Relaxed structures from a DFT study of Al on Si's site near the interface of SiO2 on the polar faces of Al0.25Ga0.75N

They can include metastable forms and reference structures, such as a clean host or a free molecule. Learned potentials proposed many of the starting structures, and made any amorphous part.

A periodic cell (Al41Ga118H12N150O146Si65, charge -1), relaxed in HSE06:
532
Lattice="11.0371 11.4701 0 -11.9201 11.4701 0 0.8757 -0.6175 24.9292" pbc="T T T"
N -3 7.175 0.516
N 2.303 8.841 0.454
N -3.423 18.64 0.495
N 1.856 20.3 0.466
N -6.858 11.058 0.614
N 4.625 11.057 0.597
N -2.081 4.154 0.7
N 3.292 5.716 0.729
N 0.154 6.445 0.705
N -6.069 7.929 0.715
N 5.423 7.927 0.697
N -2.52 15.62 0.7
N 2.848 17.178 0.741
N -0.283 17.908 0.726
N -5.684 16.358 0.756
N 5.79 16.358 0.765
N -1.108 1.13 0.944
N 1.032 3.389 0.86
N -0.728 9.557 0.86
N -3.699 10.322 0.875
N 7.786 10.314 0.861
N -10.041 11.876 0.886
N 1.442 11.883 0.881
N -1.551 12.598 0.944
N -4.7 13.371 0.887
N 6.781 13.37 0.883
N 0.59 14.859 0.866
N -1.165 21.028 0.858
N -7.79 14.162 0.968
N 3.689 14.157 0.964
Ga -1.191 7.706 1.237
Ga -7.391 9.296 1.236
Ga 4.09 9.295 1.217
Ga -1.628 19.178 1.242
Ga -0.326 4.701 1.336
Ga -3.456 5.402 1.262
Ga 1.914 7.036 1.259
Ga -4.266 8.51 1.323
Ga 7.219 8.505 1.31
Al -10.427 10.058 1.292
Al 1.052 10.06 1.277
Ga -8.178 12.315 1.324
Ga 3.305 12.309 1.317
Ga -3.895 16.872 1.255
Ga 1.477 18.497 1.282
Ga -2.468 2.391 1.415
Ga 2.784 3.975 1.431
Al 5.016 6.17 1.38
Al -1.993 10.85 1.447
Al 9.488 10.851 1.444
Ga 6.351 11.549 1.353
Ga -5.13 11.552 1.369
Ga -2.91 13.856 1.416
Ga 2.344 15.434 1.438
Ga -0.769 16.162 1.352
Al 4.572 17.638 1.393
Al 0.592 1.652 1.466
Al 0.15 13.119 1.464
Ga -6.015 14.638 1.511
Ga 5.464 14.635 1.511
N -1.207 7.719 3.219
N -7.375 9.227 3.237
N 4.108 9.226 3.224
N 1.102 9.982 3.202
N -3.886 16.919 3.246
N -1.646 19.189 3.221
N 0.661 21.45 3.211
N 0.627 1.644 3.329
N -0.31 4.691 3.286
N -3.446 5.448 3.252
N 5.006 6.218 3.282
N 1.97 7.014 3.255
N -4.323 8.484 3.271
N 7.161 8.482 3.261
N -2.034 10.793 3.32
N 9.446 10.793 3.317
N -5.148 11.559 3.318
N 6.334 11.557 3.306
N -8.194 12.325 3.297
N 3.287 12.323 3.292
N 0.185 13.113 3.328
N -0.752 16.159 3.296
N 4.562 17.687 3.292
N 1.529 18.482 3.268
N 2.807 3.999 3.366
N -2.947 13.875 3.36
N 8.533 13.875 3.358
N -6.012 14.676 3.422
N 5.467 14.674 3.423
N 2.366 15.466 3.372
Ga 1.029 3.439 3.945
Ga -2.086 4.211 3.926
Al 3.26 5.752 3.906
Ga 0.165 6.482 3.872
Ga -2.966 7.221 3.898
Al -6.057 7.988 3.874
Al 5.423 7.988 3.864
Al 2.384 8.758 3.878
Ga -0.694 9.498 3.86
Ga -3.819 10.273 3.921
Ga 7.66 10.273 3.915
Ga -6.907 11.02 3.926
Ga 4.575 11.018 3.918
Ga -9.97 11.798 3.88
Ga 1.51 11.795 3.874
Ga -1.595 12.592 3.93
Ga 9.884 12.594 3.93
Ga -7.8 14.127 3.95
Ga -2.531 15.68 3.929
Al -5.601 16.447 3.922
Al 5.878 16.445 3.926
Al 2.819 17.218 3.916
Ga -0.278 17.951 3.88
Ga -3.408 18.691 3.897
Al 1.941 20.228 3.892
Ga -1.137 20.97 3.866
Ga -4.711 13.344 3.974
Ga 6.769 13.341 3.97
Ga 3.681 14.122 3.95
Ga 0.588 14.904 3.95
N 3.235 5.758 5.809
N 0.187 6.453 5.848
N -6.063 8.026 5.784
N 5.418 8.028 5.776
N 2.406 8.74 5.807
N -0.701 9.512 5.809
N -9.981 11.811 5.825
N 1.499 11.81 5.821
N -5.593 16.446 5.817
N 5.885 16.444 5.821
N 2.792 17.227 5.818
N -3.395 18.717 5.849
N 1.963 20.21 5.817
N -1.143 20.983 5.814
N 0.996 3.445 5.877
N -2.035 4.216 5.873
N -2.954 7.247 5.851
N -3.854 10.309 5.878
N 7.626 10.309 5.872
N -6.88 11.008 5.89
N 4.601 11.009 5.884
N -1.599 12.582 5.865
N 9.88 12.583 5.865
N -4.728 13.311 5.908
N 6.752 13.31 5.905
N -7.805 14.121 5.888
N 3.674 14.119 5.889
N 0.555 14.914 5.88
N -2.478 15.686 5.875
N -0.254 17.923 5.854
Al -0.293 4.698 6.45
Al 1.929 6.984 6.415
Al 4.145 9.255 6.444
Ga 1.058 10.032 6.449
Ga -2.044 10.78 6.445
Ga 9.434 10.782 6.445
Al 1.487 18.453 6.423
Ga 0.619 1.624 6.469
Ga 2.781 3.962 6.451
Ga -3.397 5.465 6.515
Ga 5.013 6.25 6.496
Ga -1.173 7.744 6.456
Ga -4.302 8.507 6.496
Ga 7.176 8.509 6.493
Al -7.335 9.255 6.452
Al -5.153 11.557 6.483
Al 6.327 11.557 6.48
Ga -8.22 12.313 6.478
Ga 3.259 12.31 6.475
Ga 0.178 13.091 6.468
Ga -2.936 13.868 6.454
Ga 8.543 13.869 6.454
Ga -6.022 14.66 6.486
Ga 5.457 14.657 6.487
Ga 2.34 15.429 6.455
Al -0.735 16.167 6.452
Ga -3.84 16.936 6.516
Ga 4.571 17.718 6.502
Ga -1.616 19.215 6.459
Ga 0.616 21.504 6.456
N -0.292 4.669 8.333
N 1.933 6.963 8.317
N -0.734 16.139 8.334
N 1.492 18.433 8.325
N 0.654 1.579 8.413
N 2.813 3.922 8.385
N -1.198 7.773 8.402
N -7.297 9.232 8.364
N 4.183 9.233 8.357
N -10.408 10.096 8.421
N 1.07 10.095 8.413
N -2.035 10.766 8.38
N 9.443 10.769 8.38
N -5.157 11.578 8.377
N 6.324 11.579 8.375
N -8.244 12.357 8.43
N 3.235 12.356 8.429
N 0.212 13.048 8.411
N -2.938 13.855 8.371
N 8.541 13.856 8.372
N -6.051 14.702 8.44
N 5.428 14.699 8.44
N 2.372 15.39 8.388
N -1.64 19.244 8.405
N -3.44 5.444 8.466
N 5.065 6.249 8.489
N -4.342 8.482 8.46
N 7.138 8.484 8.457
N -3.883 16.916 8.468
N 4.622 17.717 8.495
Ga 0.121 6.465 8.931
Ga 2.386 8.762 8.905
Al -7.801 14.15 8.933
Al 3.679 14.147 8.935
Ga -0.321 17.935 8.933
Ga 1.944 20.233 8.913
Ga 1.035 3.393 9.031
Ga -2.059 4.167 9.014
Ga 3.28 5.688 9.022
Ga -3.815 10.283 8.995
Ga 7.663 10.285 8.996
Ga -6.914 11.042 9.021
Ga 4.567 11.042 9.017
Al -9.959 11.843 9.044
Al 1.519 11.839 9.039
Ga -1.607 12.57 8.964
Ga 9.872 12.573 8.968
Ga -4.708 13.381 9.013
Ga 6.771 13.381 9.016
Ga 0.594 14.861 9.029
Ga -2.501 15.636 9.011
Ga 2.839 17.155 9.027
Ga -2.961 7.24 9.1
Al -6.053 8.008 9.149
Al 5.427 8.01 9.145
Ga -0.696 9.538 9.073
Al -5.599 16.426 9.134
Al 5.883 16.422 9.134
Ga -3.404 18.713 9.1
Ga -1.14 21.011 9.074
N 2.366 8.689 10.837
N -7.83 14.199 10.767
N 3.65 14.196 10.771
N 1.921 20.159 10.849
N -2.04 4.106 10.923
N 0.16 6.491 10.853
N -3.777 10.292 10.91
N 7.702 10.294 10.911
N -1.616 12.585 10.864
N 9.864 12.588 10.868
N -2.482 15.575 10.919
N -0.283 17.96 10.855
N 0.995 3.312 10.974
N 3.207 5.728 11
N -2.939 7.243 11.037
N -6.943 11.022 11.005
N 4.54 11.025 11.002
N -9.92 11.861 10.994
N 1.556 11.858 10.988
N -4.66 13.386 10.96
N 6.819 13.387 10.963
N 0.553 14.779 10.973
N 2.764 17.194 11.008
N -3.381 18.715 11.039
N -6.133 8.078 11.138
N 5.35 8.083 11.132
N -0.642 9.581 11.071
N -5.605 16.407 11.098
N 5.878 16.402 11.093
N -1.088 21.053 11.071
Al 1.88 6.957 11.162
Al 1.437 18.424 11.167
Al 0.553 1.542 11.548
Ga -0.277 4.677 11.519
Ga -2.04 10.831 11.539
Ga 9.438 10.836 11.543
Ga -5.121 11.583 11.507
Ga 6.359 11.585 11.509
Ga -8.107 12.474 11.495
Ga 3.366 12.468 11.483
Al 0.11 13.008 11.542
Al -2.892 13.838 11.538
Al 8.587 13.84 11.543
Ga -0.719 16.143 11.514
Ga 2.753 3.898 11.637
Al 3.948 9.336 11.649
Ga 1.189 10.049 11.564
Ga -10.298 10.055 11.559
Ga -6.094 14.552 11.562
Ga 5.384 14.552 11.573
Ga 2.31 15.361 11.641
Ga -3.311 5.408 11.661
Ga -1.141 7.739 11.734
Ga -4.255 8.542 11.673
Ga 7.222 8.546 11.676
Al -7.532 9.336 11.652
Ga -3.754 16.879 11.654
Ga -1.585 19.21 11.731
Ga 4.968 6.225 11.802
Ga 4.534 17.685 11.795
O -6.831 13.434 13.003
O 4.643 13.468 13.025
O -8.775 9.729 13.107
O 2.716 9.728 13.083
O 0.241 0.947 13.16
H 2.81 3.804 13.159
O -0.096 5.166 13.247
O -0.204 12.415 13.154
O -2.6 13.602 13.226
O 8.882 13.604 13.232
H 2.363 15.252 13.164
O -0.522 16.623 13.245
H -1.374 19.323 13.249
H -0.942 7.851 13.253
O -4.981 11.393 13.274
O 6.509 11.409 13.276
O -2.777 5.26 13.373
O -3.947 8.916 13.438
O 7.537 8.928 13.439
O -3.204 16.725 13.362
O 4.936 6.102 13.626
O 4.53 17.505 13.619
O -2.393 11.04 13.697
O 9.091 11.046 13.716
Si -1.617 12.549 13.934
Si 9.867 12.558 13.946
Si -3.975 10.407 14.021
Si 7.504 10.418 14.029
Si -1.391 5.244 14.191
Si -1.821 16.708 14.181
Si -6.714 13.729 14.617
Si 4.776 13.744 14.639
O 2.83 19.152 14.628
O 3.225 7.714 14.701
Si -8.465 9.264 14.685
Si 2.996 9.305 14.687
O -5.54 14.871 14.747
O 5.951 14.882 14.777
O -7.083 10.027 14.939
O 4.407 10.038 14.912
Si 4.108 6.375 14.987
Si 3.693 17.812 14.961
O -8.2 14.167 15.066
O 3.3 14.182 15.135
O -1.299 3.989 15.196
O -1.385 6.54 15.188
O -1.735 15.469 15.205
O 2.552 16.683 15.238
O -1.818 18.018 15.167
O 3.005 5.209 15.252
O -0.831 1.462 15.477
O -4.548 10.479 15.54
O 6.929 10.484 15.548
O -6.316 12.475 15.543
O 5.176 12.482 15.545
O -1.291 12.922 15.466
O 1.176 3.229 15.697
O 1.849 9.694 15.738
O 0.721 14.682 15.677
Si 2.719 3.719 15.825
O -9.596 9.526 15.81
Si 2.251 15.2 15.818
O -3.72 5.583 15.9
Si -6.09 10.912 15.858
Si 5.38 10.915 15.856
O -4.158 17.049 15.856
Si -0.39 2.956 16.006
Si -0.846 14.407 15.998
Si -4.795 15.54 16.038
Si 6.689 15.542 16.074
O -6.441 6.562 16.326
O 5.043 6.57 16.334
Si -2.526 6.665 16.31
Si -2.976 18.127 16.273
O -2.824 8.263 16.524
O 8.637 8.254 16.506
O -0.588 9.749 16.61
O -0.998 21.098 16.64
O -3.772 14.477 16.698
O 7.705 14.479 16.741
Si 0.955 9.451 17.113
O -5.975 15.731 17.12
O 5.482 15.728 17.142
Si 0.526 20.838 17.156
Si -1.993 9.408 17.343
Si 9.472 9.376 17.341
O 3.101 3.669 17.363
O -6.537 10.563 17.36
O 4.91 10.583 17.353
O 2.528 15.235 17.386
O -0.846 3.07 17.562
O -2.902 10.729 17.63
O 8.626 10.734 17.618
O -1.303 14.504 17.559
Si 5.569 5.74 17.662
Si 5.137 17.22 17.661
O -2.465 17.636 17.728
O -2.036 6.173 17.769
O 1.094 8.017 17.776
O 0.637 19.382 17.908
Si -2.863 14.42 18.048
Si -2.393 2.973 18.074
O -10.046 10.51 18.226
O 1.403 10.621 18.187
O -4.583 6.263 18.492
O 6.912 6.264 18.471
Si 3.12 4.537 18.725
O 4.391 5.568 18.721
Si 2.678 16.056 18.744
O 3.925 17.093 18.711
O -1.588 8.925 18.835
O -3.082 13.052 18.847
O -2.051 20.362 18.837
O 1.798 5.367 18.901
Si -3.071 5.771 18.948
Si -6.522 10.968 18.925
Si 4.956 11.021 18.913
Si 8.051 11.517 18.942
O 8.494 13.054 18.863
Si -3.507 17.231 18.902
Si -3.44 11.491 18.97
O -3.347 15.621 19.038
O 1.367 16.98 18.967
O -2.91 4.154 19.067
O 6.479 11.459 19.138
O -7.42 12.299 19.136
O 4.054 12.361 19.122
Al 1.375 7.019 19.217
O -5.005 11.345 19.235
Si 0.931 18.506 19.268
Si 1.272 11.077 19.743
O 3.446 3.368 19.793
O -7.025 9.674 19.786
O 4.545 9.747 19.823
Si -10.232 11.063 19.753
O 2.949 14.889 19.81
O 2.112 1.133 19.967
O 2.723 7.79 20.005
O 1.655 12.64 19.982
O 2.162 19.235 20.014
Si -8.323 13.279 20.076
Si 3.137 13.307 20.082
Si -1.502 9.812 20.194
Si 9.947 9.822 20.17
O -0.232 10.796 20.239
O 11.194 10.834 20.174
O -2.654 6.475 20.327
O 0.03 6.824 20.337
O -2.758 10.816 20.268
O 8.661 10.775 20.25
O -3.023 17.938 20.268
O -0.355 18.346 20.262
Si -8.212 9.062 20.709
Si 3.321 9.072 20.685
O -9.338 10.214 20.793
O 2.231 10.277 20.758
Si -1.751 18.577 21.039
Si -1.329 7.091 21.067
O -1.532 8.691 21.332
O -1.899 20.168 21.308
O -7.593 13.316 21.516
O 3.898 13.362 21.508
O -6.129 11.198 22.117
O 5.388 11.241 22.099
O -7.849 8.627 22.238
O 3.664 8.716 22.27
O -1.425 6.451 22.602
Si -6.675 12.613 22.609
Si 4.805 12.634 22.6
O -1.835 17.919 22.551
O 5.352 4.188 23.245
O -5.361 8.63 23.195
O 6.179 8.633 23.18
O 4.91 15.683 23.239
O 0 4.276 23.31
O 1.569 7.321 23.269
O -0.45 15.754 23.305
O 1.113 18.776 23.277
O -1.268 1.915 23.401
O -2.706 4.088 23.408
O 2.756 4.703 23.366
O -4.105 6.244 23.437
O -5.486 13.402 23.384
O -1.71 13.382 23.401
O 5.977 13.426 23.4
O -3.142 15.559 23.402
O 2.312 16.163 23.37
O -4.513 17.723 23.411
O 1.557 0.863 23.527
Si 2.705 8.397 23.538
Ga 6.025 10.37 23.526
O 1.109 12.357 23.539
O 4.691 6.609 23.552
O -2.794 8.326 23.621
O 8.753 8.326 23.586
O 10.345 10.344 23.649
Ga -5.456 10.368 23.554
O -3.717 10.907 23.611
O 7.771 10.903 23.602
O 4.215 18.086 23.579
Si 2.268 19.834 23.563
Ga 1.19 5.583 23.655
Si -2.549 6.743 23.706
O -9.447 9.854 23.692
O 1.98 9.864 23.704
O -1.145 10.334 23.661
O 3.692 12.105 23.738
Ga -4.905 15.178 23.732
Ga 6.569 15.196 23.738
Ga 0.752 17.035 23.699
Si -2.959 18.21 23.681
Si -1.271 3.461 23.81
Si 6.158 7.231 23.849
O -7.781 12.113 23.766
Si -1.712 14.925 23.812
Ga -0.191 0.589 23.89
Si 4.207 5.079 23.853
Si -5.345 7.232 23.87
Ga -0.637 12.049 23.887
Si 3.759 16.546 23.869
Si -2.619 9.85 24.032
Si 8.872 9.85 24.021
Si 2.278 11.411 24.049
Si -9.192 11.404 24.057
H 1.937 2.757 24.765
H 0.095 9.039 24.77
H -3.863 12.719 24.792
H 7.619 12.726 24.789
H 1.493 14.22 24.772
H -0.343 20.509 24.768
H -6.821 13.578 24.884
H 4.668 13.578 24.881
